DFT results

Te₁₁Cl₂ [C2] by hybrid DFT (HSE06) → computed VBM–CBM gap 1.08 eV